Simulation summary

We ran r²SCAN molecular dynamics on the recoil ejection of NH3 from the surface of rearranged amorphous Si3N4 with NH2 and NH, then modified by adding 5.2 HF per nm² (kick along the outward normal to the group NH3 as a whole, which has no covalent bonds to the surface and whose N lies 2.21 Å below the highest atom, 1.16 nm² cell at 0 K) (remark: not checked against measurements; may be off, as the trajectory didn't conserve energy well; a learned potential made the glass) and found that its residual outward E_trans of escaped NH3 (est., E_recoil = 0.5899 eV) is 0.04 eV.